Simulation summary

compound, space group, functional, result
VSiTe3, P-1, r²SCAN+rVV10, net magnetic moment 0.40 μB/atom
Hf6Zr2Mn, P-62m, r2SCAN meta-GGA, computed band gap 0.00 eV
BiPbNa, #36, r²SCAN+rVV10, formation energy -0.26 eV/atom
C5H3NO3S, #33, r²SCAN+rVV10, energy above hull 523 meV/atom; cohesive energy 4.88 eV/atom; density 1.78 g/cm³
In4CuRh3, #139, r2SCAN meta-GGA, elastic constant (C11) 222 GPa; elastic constant (C12) 92.9 GPa; elastic constant (C13) 140 GPa; elastic constant (C33) 151 GPa; elastic constant (C44) 71.5 GPa; elastic constant (C66) 35.6 GPa
TlNaP2O7, #2, r2SCAN meta-GGA, mean Bader charge (Na) 0.91 e; mean Bader charge (Tl) 1.82 e; mean Bader charge (P) 3.87 e; mean Bader charge (O) -1.50 e
Au2InTe, P4/mmm, r2SCAN meta-GGA, reflectance (450 nm) 76 %; reflectance (550 nm) 69 %; reflectance (633 nm) 67 %; reflectance (650 nm) 68 %
Pd5Rh2La4, #10, r2SCAN meta-GGA, "electrons per atom (filled shells, Pd 4d) 9.3; band centre from the Fermi level (filled shells, Pd 4d) -3.03 eV"
MoNbTa2B4, #38, r2SCAN meta-GGA, volume 11.0 Å³/atom
CsBe2AcF8, R-3, r2SCAN meta-GGA, hole mass (in the ab plane) 7.5 m_e; hole mass (along c) 10 m_e
LiInTeS, Cc, HSE06 hybrid DFT, computed band gap 2.40 eV
InZn5Hf6, #71, r2SCAN meta-GGA, "electrons per atom (filled shells, Hf 5d) 3.5; band centre from the Fermi level (filled shells, Hf 5d) -1.90 eV; electrons per atom (filled shells, Zn 3d) 9.9; band centre from the Fermi level (filled shells, Zn 3d) -7.35 eV; electrons per atom (filled shells, In 5s) 1.1; band centre from the Fermi level (filled shells, In 5s) -6.59 eV"
SrNiPaS3, Cmcm, r2SCAN meta-GGA, volume 21.3 Å³/atom
Sr2NiPt, Amm2, r2SCAN meta-GGA, reflectance (450 nm) 43 %; reflectance (550 nm) 41 %; reflectance (633 nm) 42 %; reflectance (650 nm) 42 %
AgRhBa2N, #123, r²SCAN+rVV10, formation energy -0.52 eV/atom
ErO2H2Cl, #11, r²SCAN+rVV10, mean Bader charge (Er) 2.25 e; mean Bader charge (O) -1.33 e; mean Bader charge (H) 0.59 e; mean Bader charge (Cl) -0.77 e